First-principles data

1. CH₂CHCHC(ads) → CHCHCHC(ads) + H(ads) on RuAl(110) with mixed Al/Ru termination: RPBE//rev-vdW-DF2 (remark: not checked against measurements) surface reaction energy ΔE, each adsorbate in its own cell -0.29 eV
2. F-terminated α-cristobalite SiO₂(101) (4.9 F nm⁻²), etch step (*O)2SiF2 + ClF3(g) → (*O)SiF3 + *OClF2 (ClF3 breaking the Si-O back bond; once the site has reacted with 1 HF), 1.63 nm² surface cell: r2SCAN+rVV10 (remark: not checked against measurements) reaction energy ΔE at the best site identified (product minus isolated reactants) -0.81 eV
3. CF₂O* → CFO* + F* on Rh(100): rev-vdW-DF2 (remark: not checked against measurements) surface reaction energy ΔE, each adsorbate in its own cell -0.91 eV
4. SnO₂(110) (rutile, P4_2/mnm, clean surface), etch step SOCl2(g) → Cl (on 1 Sn) + SOCl (on 1 O and 1 Sn) (SOCl2 breaking its S-Cl bond), 1.29 nm² surface cell: HSE06-D3(BJ)//r2SCAN+rVV10 (remark: not checked against measurements; sensitive to the slab's thickness) ΔE (separated reactants → product) -2.91 eV
5. hydroxylated monoclinic-phase HfO₂ (1̄11), OH site density 2.3 per nm² terminal plus 2.3 per nm² bridging, reaction O-H* + MoOCl4 → O-MoOCl3* + HCl (first ligand exchange), 1.31 nm² surface cell: rev-vdW-DF2//r2SCAN+rVV10 (remark: not checked against measurements; a surface atom is also pulled from its site) E_rxn at the most stable site found (separated products vs. separated reactants) -1.37 eV
6. the reaction Ir(cod)(Cp)* → Ir(cod)* + (Cp)* on Ir(100), cod: 1,5-cyclooctadiene: optB88-vdW//rev-vdW-DF2 (remark: this method puts whole depositions too far uphill) surface reaction energy ΔE, each adsorbate in its own cell -3.96 eV
7. reaction HfH(cyclo[CCHCHCHCH])(NH)Cl* → HfH(cyclo[CCHCHCHCH])Cl* + NH* on Hf/N-terminated HfN(100): RPBE//rev-vdW-DF2 (remark: this method puts whole depositions too far uphill) surface reaction energy ΔE, each adsorbate in its own cell 0.80 eV
8. CH₃N(CH₃)CH₂CH₂NCH₃* → CH₃N(CH₃)CH₂CH₂NCH₂* + H* on the Al-terminated Ni₂Al₃(101̄1) surface: RPBE//rev-vdW-DF2 (remark: not checked against measurements) surface reaction energy ΔE, each adsorbate in its own cell -0.09 eV
9. Al(CH₃)₂–F bond-breaking step Al(CH₃)₂F* → Al(CH₃)₂* + F* on Al-terminated D023-ZrAl₃(110): RPBE//rev-vdW-DF2 (remark: this method puts whole depositions too far uphill) surface reaction energy ΔE, each adsorbate in its own cell 0.24 eV
10. amorphous GeSe2, reaction Se-Se + HCl → Se-Cl + H-Se of one molecule with one Se-Se bond, at one 2.4 Å bond picked for a low transition state, with the attacked Se bonded to 1 Ge and 1 Se, and the leaving Se to 1 Ge and 1 Se at an angle of 94° to the bond: rev-vdW-DF2 on r2SCAN+rVV10 geometries (remark: the same calculation in r2SCAN+rVV10 missed its lab check on reaction energies; a learned potential made the glass) energy change on reaction, starting from the free gas and the gas-free glass (negative when favoured) 0.72 eV
11. Si(100)-(2×1), with one F on each dimer atom, etch step F(g) → F (on its neighbour Si), with the surface's Si-Si parted (the first reaction of F• near the Si-Si dimer bond of (*O)(*Si)(*SiF)SiF; O inserted in one of its back bonds), 1.18 nm² cell: HSE06-D3(BJ)//r2SCAN+rVV10 (remark: not checked against measurements; its electronic state is in doubt) ΔE_rxn (separated reactants → product) -3.39 eV
12. SiF₂(ads) → SiF(ads) + F(ads) on CoSi₂(110) with mixed Co/Si termination: RPBE//rev-vdW-DF2 (remark: not checked against measurements) surface reaction energy ΔE, each adsorbate in its own cell -0.19 eV
13. ring cleavage of surface-bound cyclo[C(CH₃)(NCH₃)N(CH₃)Si] to give the open-chain species SiC(CH₃)(NCH₃)₂* on Ni(111): r2SCAN+rVV10//rev-vdW-DF2 (remark: not checked against measurements; a bond is so stretched that an adsorbate may be little more than its pieces) surface reaction energy ΔE, each adsorbate in its own cell 1.19 eV
14. the reaction CHCHC* → CHC* + CH* on Al/Cu-terminated θ-CuAl2(101): RPBE//rev-vdW-DF2 (remark: not checked against measurements) surface reaction energy ΔE, each adsorbate in its own cell 1.13 eV
15. MgSiO₃ (amorphous), reaction Si-O + HBr → Si-Br + H-O of one molecule with one Si-O bond, one reaction site chosen for a low transition state: 1.64 Å bond, attacked Si 4-fold coordinated by O, leaving O linked to 2 Si and 1 Mg, making angles of 124° and 130° with the bond: rev-vdW-DF2 on r2SCAN+rVV10 geometries (remark: the same calculation in r2SCAN+rVV10 missed its lab check on reaction energies; a learned potential made the glass; other bonds change too; the search is unsure in glasses with a metal) energy change on reaction, starting from the free gas and the gas-free glass (negative when favoured) 1.86 eV
16. (011̄2) GaF₃ at the fivefold site, ligand transfer F* + GeCl4 → Cl* + GeFCl3, which hands Cl to a top Ga atom (originally bonded to 5 F), 2.01 nm² surface cell: RPBE//r2SCAN+rVV10 (remark: not checked against measurements; the ligand ends on another atom) ΔEr from isolated reactants to desorbed products -0.03 eV, E_des of the gaseous product -0.86 eV